Computed values

Calculations on Ba2TiGe2O8 (P4bm) with r2SCAN yield an electron density of states mass of 5.2 m_e, an effective density of conduction states at 300 K of 3e+20 per cm³, a distance to the next conduction band of 0.00 eV, a hole mass of 4.7 m_e, a hole density of states mass of 15 m_e and an effective density of valence states at 300 K of 1.4e+21 per cm³.
Calculations on tetragonal LiAgZnF6 (P4_2nm, no. 102) with r2SCAN yield a calculated band gap of 1.20 eV.
Calculations on BaSrCdSb2 (Cmc21) with r2SCAN+rVV10 yield a calculated band gap of 0.74 eV.
With r2SCAN+rVV10, we obtain for triclinic C15H11CrNO3 (P-1, no. 2) a hole mass (at 18° from [1−11]) of 12 m_e and a hole mass (at 20° from the normal to the ac plane) of 22 m_e.
With r2SCAN+rVV10, we obtain for monoclinic AgZnGaSe3 (Cm, no. 8) a bulk over shear modulus of 2.96, a longitudinal sound speed of 4.04 km/s, a transverse sound speed of 1.95 km/s, a mean sound speed of 2.19 km/s, a Debye temperature of 226 K and a minimum lattice thermal conductivity of 0.53 W/(m K).
Calculations on monoclinic SrFeF5 (Cm, no. 8) with r2SCAN+U yield a formation energy of -3.30 eV/atom.
With r2SCAN, we obtain for VWMo (C2/m) a mean Bader basin volume (V) of 10.6 Å³, a mean Bader basin volume (W) of 17.9 Å³ and a mean Bader basin volume (Mo) of 16.2 Å³.
With r2SCAN, we obtain for triclinic LaFeSi2 (P-1, no. 2) a volume of 18.5 Å³/atom.
With r2SCAN+rVV10 shifted to the HSE06 gap, we obtain for rhombohedral K4ZnAs2 (R-3m, no. 166) a refractive index at long wavelengths of 2.27, an electronic permittivity of 5.14, a refractive index at 589 nm of 2.72, a birefringence at long wavelengths of 0.514, a birefringence at 589 nm of 0.803 and an onset of direct absorption at 1 per μm of 2.16 eV.
With r2SCAN, we obtain for monoclinic PdAuF5 (C2/c, no. 15) a formation energy of -1.20 eV/atom.
With r2SCAN+rVV10, we obtain for rhombohedral RaAsH (R3m, no. 160) a mean electron effective mass of 0.46 m_e.
Calculations on TiTaZn2 (P4/mmm) with r2SCAN yield a nearest neighbours (Ti–Zn) of 2.77 Å and a nearest neighbours (Ta–Zn) of 2.81 Å.
With r2SCAN, we obtain for triclinic AgTiMoO6 (P1, no. 1) a mean electron effective mass of 2.90 m_e.
Calculations on triclinic vanadium pentachloride (VCl5) (P-1, no. 2) with r2SCAN+rVV10 yield a shear modulus of 8.1 GPa, a Young's modulus of 20.6 GPa, a Poisson ratio of 0.27, a density of 2.69 g/cm³, a hydrostatic bulk modulus of 14.9 GPa and a universal anisotropy index of 0.52.
Calculations on cubic cesium hexachloroplumbate(IV) (Cs2PbCl6) (Fm-3m, no. 225) with r2SCAN+rVV10 yield a mean Bader charge (Cs) of 0.88 e, a mean Bader charge (Pb) of 1.74 e and a mean Bader charge (Cl) of -0.58 e.
With r2SCAN+rVV10 shifted to the HSE06 gap, we obtain for Rb3Sr2NpTe6 (C2/m) a calculated onset above band gap of 0.28 eV, an onset of direct absorption at 10 per μm of 1.08 eV, a direct absorption at 589 nm of 21 per μm and an efficiency of an ideal solar cell 0.5 μm thick by direct absorption of 14.7 %.
With r2SCAN, we obtain for orthorhombic Sr2Sn3Ge (Pmm2, no. 25) a field gradient Vzz (Ge) of 8.25 ×10²¹ V/m², a field gradient's asymmetry (Ge) of 0.70, a quadrupole coupling size (Ge) of 39.1 MHz and a highest NQR line (Ge) of 6.25 MHz.
With r2SCAN, we obtain for orthorhombic ZrTaCo (Fddd, no. 70) a states at the Fermi level of 0.75 per eV per atom.
Calculations on cubic NbFe4Ni (F-43m, no. 216) with r2SCAN yield a states at the Fermi level of 0.52 per eV per atom.
Calculations on tetragonal Fe5Rh2Pt (I4/mmm, no. 139) with r2SCAN yield a field gradient Vzz (Rh) of 1.26 ×10²¹ V/m² and a field gradient's asymmetry (Rh) of 0.00.
With r2SCAN, we obtain for hexagonal Sc2NiP2 (P6_3/mmc, no. 194) an absorption of a small sphere in water (400 to 700 nm) of 14 μm²/μm³ and an absorption of a small sphere in water (700 to 1350 nm) of 6.5 μm²/μm³.
Calculations on tetragonal NbV2Al4 (I4/mmm, no. 139) with r2SCAN yield a states at the Fermi level of 0.53 per eV per atom.
With HSE06, we obtain for tetragonal LiTlF4 (I4_1/a, no. 88) a calculated least direct gap of 4.95 eV, a calculated band gap with spin-orbit coupling of 4.74 eV and a calculated least direct gap with spin-orbit coupling of 4.93 eV.
With r2SCAN, we obtain for hexagonal Y3RhAl3Sn2 (P-62m, no. 189) an elastic constant (C11) of 143 GPa, an elastic constant (C12) of 46.4 GPa, an elastic constant (C13) of 57.1 GPa, an elastic constant (C33) of 174 GPa and an elastic constant (C44) of 83.6 GPa.